Computed values

At the RPBE level, P at the Σ5 (210)[001] symmetric tilt grain boundary in bcc Mo (one solute atom per 0.89 nm²) (remark: the same calculation in r2SCAN missed its lab check) shows a segregation energy at the preferred site with respect to the substitutional position in bulk Mo (negative = exothermic) of -2.33 eV.